Relaxed structures from a DFT study of interstitial H near the interface of Al2O3 on Si(001)

They can include metastable forms and reference structures, such as a clean host or a free molecule. Learned potentials proposed many of the starting structures, and made any amorphous part.

A periodic cell (Al108H9O186Si208, charge +1), relaxed in HSE06:
511
Lattice="10.8885 10.8885 0 -10.8885 10.8885 0 0.0498 0.3116 31.9149" pbc="T T T"
O 1.415 4.228 0.088
O -6.875 7.093 0.118
O 4.047 7.1 0.137
O 1.406 15.106 0.088
Si -2.525 2.584 0.526
Si 0.212 5.288 0.538
Si -5.797 5.931 0.537
Si 5.101 5.902 0.538
Si -4.891 10.426 0.504
Si -2.513 13.467 0.541
Si 0.212 16.18 0.544
Si -0.197 0.463 0.672
Si 2.533 3.176 0.719
Si 3.04 8.248 0.711
Si -7.867 8.251 0.724
Si -3.164 8.77 0.66
Si 7.717 8.757 0.659
Si 5.965 10.383 0.669
Si -0.188 11.35 0.69
Si 2.529 14.07 0.732
Si 1.352 6.979 1.79
Si -4.018 12.227 1.833
Si 6.853 12.265 1.845
Si 1.363 17.848 1.811
Si -1.355 4.172 1.883
Si -4.107 6.985 1.85
Si 6.782 6.961 1.856
Si -1.407 9.718 1.887
Si 9.483 9.716 1.876
Si -1.342 15.052 1.889
Si 1.409 1.548 1.986
Si 4.091 4.332 1.982
Si -6.591 9.672 2.002
Si 1.403 12.449 2.007
Si 4.083 15.242 1.982
Si 4.25 9.635 2.102
Si -2.711 5.599 3.172
Si 0.019 8.331 3.177
Si -8.057 11.039 3.243
Si -5.377 13.724 3.152
Si 5.484 13.745 3.166
Si -2.696 16.478 3.181
Si 0.016 19.206 3.175
Si -0.022 2.86 3.329
Si 2.694 5.671 3.297
Si 8.181 11.022 3.345
Si 2.804 11.058 3.289
Si 2.689 16.556 3.321
Si 5.534 8.23 3.42
Si -5.363 8.274 3.385
Si -2.692 11.037 3.357
Si -0.019 13.758 3.355
Si -4.048 4.223 4.554
Si 1.363 4.259 4.633
Si -1.344 6.963 4.561
Si -9.486 9.675 4.553
Si 1.394 9.669 4.58
Si -6.742 12.429 4.598
Si 4.145 12.437 4.622
Si -4.049 15.103 4.552
Si -1.343 17.852 4.568
Si -1.35 1.506 4.686
Si 4.08 6.938 4.701
Si -6.799 6.964 4.681
Si -4.018 9.65 4.708
Si 6.866 9.643 4.718
Si -1.342 12.394 4.704
Si 1.369 15.146 4.657
Si 0.055 0.128 5.963
Si -2.714 2.897 5.989
Si 2.758 2.884 5.957
Si 5.481 5.55 5.967
Si -5.411 5.567 5.958
Si 0.009 5.622 5.974
Si -8.156 8.342 5.989
Si -2.652 8.29 6.015
Si 2.735 8.337 6.001
Si 8.238 8.286 6.022
Si 0.054 11.019 5.984
Si -5.409 11.054 5.993
Si 5.479 11.052 6.003
Si -2.712 13.787 5.996
Si 2.756 13.774 5.982
Si 0.01 16.513 5.985
Si 1.401 1.507 7.322
Si 4.118 4.221 7.333
Si -1.338 4.251 7.34
Si -4.049 6.927 7.334
Si 6.837 6.924 7.338
Si -6.786 9.692 7.343
Si 9.6 9.671 7.346
Si 1.404 12.392 7.34
Si -1.339 15.142 7.347
Si 4.124 15.122 7.334
Si 1.388 17.862 7.349
Si 1.384 6.966 7.351
Si -1.294 9.668 7.351
Si 4.104 9.688 7.353
Si -4.053 12.412 7.361
Si 6.84 12.413 7.363
Si 0.028 2.867 8.684
Si -2.687 5.596 8.715
Si 2.77 5.593 8.687
Si -5.411 8.313 8.684
Si 0.047 8.329 8.721
Si 5.479 8.31 8.691
Si -8.143 11.038 8.707
Si -2.662 11.039 8.695
Si 2.748 11.035 8.718
Si 8.231 11.038 8.694
Si -5.422 13.772 8.708
Si 0.026 13.757 8.692
Si 5.469 13.777 8.706
Si -2.688 16.485 8.721
Si 2.771 16.487 8.688
Si 0.049 19.22 8.72
Si 1.398 4.231 10.03
Si -4.027 9.669 10.037
Si 6.866 9.669 10.039
Si -6.777 12.399 10.04
Si 4.116 12.403 10.042
Si 1.4 15.123 10.032
Si -1.318 1.51 10.085
Si -4.044 4.233 10.066
Si -6.755 6.947 10.065
Si 4.131 6.943 10.066
Si -1.329 6.983 10.055
Si -9.496 9.684 10.093
Si 1.391 9.679 10.097
Si -1.321 12.398 10.087
Si -4.048 15.12 10.067
Si -1.327 17.875 10.055
Si -2.712 2.863 11.437
Si 2.74 2.85 11.39
Si -5.356 5.616 11.44
Si 0.043 5.615 11.368
Si -8.127 8.3 11.419
Si -2.681 8.324 11.441
Si 2.761 8.297 11.421
Si 8.21 8.325 11.443
Si -5.371 11.066 11.364
Si 5.521 11.068 11.365
Si 2.741 13.742 11.391
Si -2.715 13.751 11.438
Si -5.357 16.503 11.442
Si 0.043 16.506 11.37
Si 0.029 0.145 11.476
Si 0.027 11.033 11.477
Si -1.348 4.293 12.702
Si -6.705 9.687 12.672
Si 4.184 9.688 12.669
Si -6.73 15.069 12.691
Si 4.161 15.072 12.691
Si -1.35 15.183 12.701
Si 1.403 1.521 12.814
Si 1.38 6.936 12.779
Si -1.369 9.686 12.848
Si 9.522 9.688 12.85
Si -4.061 12.376 12.83
Si 1.402 12.411 12.812
Si 6.83 12.378 12.831
Si 1.381 17.827 12.778
Si -3.987 6.966 12.853
Si -3.987 17.855 12.852
Si 2.821 5.521 14.007
Si 2.824 16.413 14.007
Si -0.049 2.946 14.057
Si -5.363 8.423 14.104
Si 5.526 8.424 14.102
Si -8.028 10.992 14.061
Si 2.861 10.994 14.058
Si -0.051 13.835 14.055
Si -2.608 5.573 14.223
Si -0.012 8.279 14.161
Si -5.44 13.758 14.164
Si 5.452 13.761 14.164
Si -2.609 16.462 14.223
Si -0.009 19.168 14.164
Si -2.74 11.041 14.27
Si 8.151 11.043 14.27
Si -6.734 6.968 15.263
Si 4.154 6.968 15.257
Si 1.442 4.191 15.359
Si -9.442 9.668 15.361
Si 1.444 9.67 15.355
Si 1.441 15.082 15.354
Si -1.389 1.659 15.515
Si 4.103 12.37 15.549
Si -1.392 12.546 15.514
Si -4.051 15.088 15.524
Si 6.841 15.089 15.527
Si -6.785 12.367 15.552
Si -1.286 6.943 15.678
Si -4.118 9.688 15.708
Si 6.772 9.69 15.705
Si -1.287 17.832 15.679
Si 0.467 0.603 16.396
Si 0.467 11.493 16.393
Si -5.186 5.906 16.643
Si 5.7 5.907 16.64
Si 2.676 8.134 16.61
Si -8.73 13.173 16.559
Si 2.155 13.177 16.554
Si 2.677 19.02 16.619
Si 0.522 5.805 16.758
Si 0.522 16.692 16.758
Si -2.909 8.107 17.021
Si -2.933 13.618 17.036
Si 7.961 13.621 17.039
Si -2.911 18.997 17.02
O 1.571 7.019 17.145
Si -5.287 11.324 17.086
Si 5.604 11.329 17.08
O 1.571 17.905 17.153
O -4.032 6.917 17.282
O -4.036 17.808 17.274
O -3.916 12.273 17.501
O 6.975 12.276 17.499
H 0.156 0.315 17.825
H 4.926 5.352 17.766
O -7.299 8.711 17.803
O 3.589 8.715 17.792
H 0.16 11.206 17.825
H 4.928 16.237 17.768
O 2.182 2.356 18.221
O 0.442 5.046 18.209
O 2.172 13.249 18.216
O 0.443 15.929 18.207
O -2.362 8.761 18.387
O 8.518 8.759 18.389
O -2.601 3.345 18.471
O -2.607 14.237 18.465
O -5.682 11.266 18.721
O 5.207 11.272 18.714
Al 1.069 3.626 19.245
Al 1.074 14.513 19.248
O -9.403 10.035 19.289
O 1.497 10.035 19.291
Al -9.271 11.742 19.281
Al 1.617 11.744 19.279
Al 3.726 8.269 19.449
Al -3.854 11.779 19.399
Al 7.034 11.783 19.396
Al -7.153 8.266 19.46
O 2.505 4.664 19.604
O -5.455 7.608 19.622
O 5.424 7.608 19.616
O -2.096 11.5 19.602
O 8.79 11.497 19.602
O 2.511 15.557 19.601
O 0.353 2.051 19.687
O 0.358 12.939 19.703
Al 1.167 16.935 19.745
Al 1.164 6.043 19.755
O -5.473 15.581 19.83
O 5.426 15.59 19.832
O -2.958 5.609 19.867
Al -2.232 9.637 19.926
Al 8.648 9.639 19.926
O -2.973 16.502 19.851
Al -4.618 6.154 20.049
O 2.248 7.473 19.997
Al -4.635 17.038 20.043
O 2.248 18.365 20.003
Al -3.247 3.774 20.143
O -0.192 7.202 20.102
Al -3.257 14.663 20.135
O -0.196 18.09 20.086
O -3.969 10.168 20.307
O 6.909 10.174 20.308
O -4.304 13.181 20.31
O 6.59 13.183 20.313
Al 0.859 8.779 20.354
Al -6.43 11.103 20.408
Al 4.454 11.106 20.393
Al 0.856 19.667 20.353
O -7.979 11.939 20.497
O 2.915 11.956 20.483
Al -1.049 1.597 20.627
Al 3.908 4.415 20.583
O 0.286 4.669 20.578
Al -1.053 12.489 20.633
Al 3.915 15.319 20.581
O 0.294 15.563 20.576
Al -1.76 6.63 20.709
O -6.591 9.409 20.692
O 4.287 9.414 20.677
Al -1.773 17.527 20.681
O -0.713 9.63 20.81
O -0.723 20.505 20.814
Al -4.852 8.725 20.963
Al 6.02 8.728 20.954
O -2.802 8.107 21.081
O -1.819 14.024 21.148
O -2.816 18.999 21.074
O -1.813 3.126 21.162
O -6.748 13.91 21.637
O 4.153 13.93 21.637
O -4.755 6.602 21.799
O 6.119 6.596 21.792
O -5.642 11.614 21.922
O 5.222 11.626 21.917
O -0.268 0.92 22.04
O 3.416 5.481 22.015
Al 2.849 12.783 22.049
O 3.424 16.385 22.015
Al -0.449 4.425 22.142
O 1.381 9.192 22.11
O -0.294 11.818 22.067
Al -8.068 12.776 22.057
Al -5.024 13.38 22.06
Al 5.865 13.386 22.059
O -3.95 14.938 22.052
O 6.941 14.936 22.062
Al -0.456 15.355 22.132
O 1.381 20.085 22.116
O -1.795 5.685 22.237
O -1.803 16.596 22.215
O 1.541 3.095 22.395
O 1.564 13.996 22.388
Al -0.232 10.026 22.522
Al -0.234 20.918 22.517
O -4.645 9.136 22.732
O 6.199 9.135 22.722
Al 4.664 6.455 22.751
Al 4.675 17.354 22.754
Al -2.675 8.442 22.885
Al 8.211 8.437 22.872
Al -4.197 10.929 22.912
Al 6.653 10.926 22.907
O -3.506 12.557 22.905
O 7.362 12.551 22.914
Al -2.558 3.111 22.97
Al 2.18 4.629 22.981
Al -2.549 14.01 22.954
Al 2.184 15.536 22.977
O 0.73 16.499 23.047
Al -3.649 5.572 23.099
O 0.724 5.585 23.058
Al -3.66 16.46 23.086
O -0.887 8.289 23.174
O -0.89 19.198 23.189
O -6.883 7.968 23.255
O 3.981 7.95 23.256
O -2.516 10.21 23.279
O 8.323 10.201 23.269
O -8.711 11.75 23.323
O 2.179 11.768 23.304
O -0.813 3.154 23.44
Al 2.419 8.737 23.407
Al -8.443 8.764 23.403
O -0.8 14.082 23.415
Al 0.434 1.793 23.508
Al 0.463 12.74 23.464
Al 0.016 6.974 23.938
Al 0.03 17.886 23.941
O -3.229 18.035 23.943
O -3.217 7.147 23.964
O -5.579 13.618 23.967
O 5.291 13.612 23.986
O -5.391 16.455 23.991
O 5.5 16.457 23.991
O -0.161 21.713 24.246
O -2.918 4.346 24.312
Al -5.886 9.172 24.276
Al 4.972 9.165 24.261
O -0.08 10.763 24.26
O -2.912 15.244 24.298
O 2.997 4.144 24.45
O -5.141 10.821 24.493
O 5.706 10.815 24.489
O 2.99 15.049 24.456
O 1.466 7.811 24.576
O 1.484 18.724 24.568
O -7.672 9.741 24.729
O 3.175 9.724 24.728
Al -6.123 15.088 24.702
Al 4.762 15.095 24.703
Al 9.127 10.446 24.837
Al -1.704 10.45 24.853
Al -8.717 11.323 25.08
Al 2.087 11.302 25.051
Al -5.783 12.307 25.083
Al 5.049 12.294 25.085
O 1.066 2.041 25.291
O 1.03 12.951 25.263
O -0.611 6.149 25.363
O -0.604 17.037 25.352
Al -2.001 5.066 25.591
Al -3.463 7.681 25.65
Al 7.409 7.673 25.622
O -5.151 8.294 25.648
O 5.723 8.289 25.632
Al -1.998 15.956 25.584
O -2.286 9.023 25.726
O 8.587 9.005 25.711
O 3.414 12.428 25.659
O -7.415 12.451 25.671
Al 2.352 3.128 25.844
Al 2.337 14.005 25.828
Al 2.014 8.44 26.183
O 8.495 11.415 26.219
O -2.299 11.461 26.207
Al 2.027 19.332 26.185
O -9.432 10.223 26.434
O -3.141 17.002 26.439
O -3.136 6.106 26.454
O 1.441 10.217 26.457
O -6.362 15.224 26.48
O 4.539 15.239 26.482
O 1.866 4.871 26.628
O 5.841 12.846 26.593
O -4.986 12.884 26.565
O 1.869 15.753 26.649
O 3.487 7.422 26.74
O 3.491 18.323 26.747
O -1.004 4.226 26.81
O -1.002 15.118 26.81
Al 0.293 5.754 26.921
Al 0.29 16.645 26.917
Al 3.432 5.692 27.054
Al 3.442 16.595 27.057
O 0.825 7.522 27.199
Al -3.505 12.241 27.183
Al 7.341 12.245 27.205
O 0.817 18.416 27.173
Al -5.669 8.119 27.42
Al 5.197 8.092 27.391
Al -2.625 9.749 27.376
Al 8.247 9.752 27.354
O -3.623 8.295 27.684
O 7.238 8.311 27.687
Al -10.456 10.866 27.74
Al -6.125 13.744 27.678
O -8.098 13.752 27.706
O 2.812 13.755 27.7
Al 4.75 13.782 27.685
Al 0.428 10.862 27.764
O -0.935 20.624 27.95
Al -1.206 2.986 27.988
O -0.922 9.722 28.001
Al -1.198 13.875 27.994
O 7.968 13.546 28.149
Al -3.247 6.604 28.175
O -3.806 10.882 28.234
O -2.904 13.533 28.168
Al -3.258 17.493 28.163
O -0.264 1.526 28.317
O -5.211 6.547 28.265
O 5.669 6.542 28.254
O 4.664 9.412 28.345
O 7.061 10.902 28.309
O -0.246 12.418 28.343
O -6.18 9.427 28.382
Al -0.201 8.136 28.519
O -1.453 17.809 28.545
Al -0.229 19.032 28.472
O -1.433 6.915 28.566
O 0.513 5.237 28.686
Al 1.914 15.119 28.741
O 0.508 16.154 28.686
Al 1.921 4.204 28.756
O 3.345 5.27 28.828
O -6.427 12.242 28.789
O 4.457 12.25 28.849
O 3.35 16.165 28.828
O -9.076 10.961 28.936
O 1.835 10.968 28.942
Al -8.155 12.441 28.947
Al 2.716 12.467 28.946
Al 5.426 10.744 29.034
O -5.255 14.664 28.952
O 5.628 14.674 28.961
Al -5.409 10.749 29.13
O -2.907 5.234 29.292
O -2.914 16.123 29.28
Al 5.024 5.391 29.407
Al 5.022 16.299 29.422
Al -3.57 14.528 29.521
Al 7.315 14.536 29.517
Al -1.061 5.417 29.619
Al -1.069 16.318 29.621
O -0.992 3.511 29.678
O -0.976 14.416 29.677
O 1.659 2.727 29.837
O 1.66 13.641 29.829
O 0.635 8.609 29.91
O 0.57 19.503 29.872
Al -0.006 2.092 30.151
Al -0.002 12.999 30.176
Al -9.477 9.963 30.376
Al 1.467 9.974 30.385
O 5.314 10.656 30.938
O -5.176 10.904 30.85
O -10.479 11.352 31.029
O -5.37 16.459 31.029
O 5.524 16.455 31.044
H 4.395 10.288 31.075
O 0.48 11.352 31.067
O 7.522 14.004 31.129
O -3.337 14.061 31.149
O -0.603 6.009 31.177
H -2.689 8.7 31.197
H 8.11 8.745 31.159
O -0.61 16.902 31.184
O 2.813 9.645 31.415
O -8.287 9.622 31.523
H -7.518 13.738 31.545
H 3.359 13.72 31.564
O -1.107 1.999 31.885
O -1.085 12.88 31.869
